Simulation summary

| Compound | Space group | Method | Remark | Mixing enthalpy with respect to Pm3̄m Au₄GeSb₃ and Pm3̄m Ag₄GeSb₃ [meV per atom] |
|---|---|---|---|---|
| tetragonal Ag₃AuGeSb₃ | P4/mmm | PET-OMat-S (machine-learned potential) | doubtful: the cell and its end members may not have kept one structure | 5.554 |